Computed values

formula & symmetry & functional & remark & result \\
\hline
Al1 Cs1 F4 & #189 & r²SCAN & signs depend on the cell's orientation & ionic contribution to the Pockels coefficient r11 -1.25 pm/V \\
Ba3 Ga3 O14 Si2 Ta1 & #150 & r²SCAN & signs depend on the cell's orientation & ionic contribution to the Pockels coefficient r11 0.59 pm/V; ionic contribution to the Pockels coefficient r41 0.35 pm/V \\